First-principles data

PBEsol Born-Oppenheimer dynamics with relativistic knock-on kinematics predicts that aluminum ejected from its lattice site in GaAs under an applied strain of +2.2% has a minimum electron energy for atomic displacement of 80.7 keV.